Crystal & Symmetry & Case & Theory & Remark & Result \\
\hline
tetragonal GaGeV4 & P4/mmm & +2% (001) biaxial strain & mBEEF & - & volume per atom 13.8 Å3/atom \\
tetragonal CaPb2SnTe4 & P4/mmm & - & GW (G0W0 from r2SCAN) & - & theoretical band-gap energy 0.80 eV \\
trigonal IKO6Pt & P312 & +1.5% (11-20) biaxial strain & DFT (PBEsol) & - & static ε_r 7.5 \\
HfSnO4 & Cmmm & at 6 GPa & DFT-LDA & - & theoretical lowest direct bandgap 2.455 eV \\
hexagonal Co2TeY2 & P-6m2 & - & DFT (PBEsol) & without LO-TO splitting & highest Γ-point phonon frequency 235 1/cm \\
rhombohedral Mg2SeTe3Zn2 & R3m & uniaxial strain ∥ [11-20]: +2% & DFT (PBEsol) & - & lowest zone-center optical phonon frequency (negative if imaginary) 28.18 1/cm \\
cubic Ba2O6TiZr & Fm-3m & - & r2SCAN meta-GGA & - & crystal density 6.162 g/cm^3; avg. NN distance r_NN 2.181 angstrom; cell parameter a 8.190 angstrom; average distance from Ti to its 6 nearest neighbors 1.988 angstrom; average distance from Zr to its 6 nearest neighbors 2.108 angstrom \\
tetragonal AgAu6 & P4/mmm & - & r2SCAN+rVV10 & - & theoretical band-gap energy 0.00 eV \\
monoclinic Al4GaInN4P2 & Cm & - & DFT-LDA & doubtful: it includes the strain energy of another functional's geometry & heat of formation -0.71 eV per atom \\
orthorhombic Cu2Na4PSb & Amm2 & - & DFT (PBEsol) & - & theoretical band-gap energy 0.52 eV \\
orthorhombic AlGa2NSb2 & Imm2 & - & mBEEF & - & volume per atom 21.1 Å3/atom \\
rhombohedral CsInS2 & R-3m & - & DFT (PBEsol) & - & effective mass of electrons 0.21 m0 \\
SnPb3S3Se & Pmmm & - & HSE06 hybrid DFT & - & theoretical lowest direct bandgap 0.157 eV \\
rhombohedral Cd5SSe4 & R3m & - & SevenNet-l3i5+D3(BJ) (machine-learned potential) & - & G_H 12.66 GPa; polycrystalline Young's modulus (Hill) 35.08 GPa; single-crystal elastic constant C11 72.10 GPa; single-crystal elastic constant C12 42.26 GPa; single-crystal elastic constant C13 38.45 GPa; single-crystal elastic constant C33 74.75 GPa \\
rhombohedral Cd5PbSTe5 & R3 & - & DFT (PBEsol) & - & Debye temperature from elastic constants 130.5 K \\
tetragonal AuPt2Sn & P4/mmm & - & MVS & - & theoretical band-gap energy 0.00 eV \\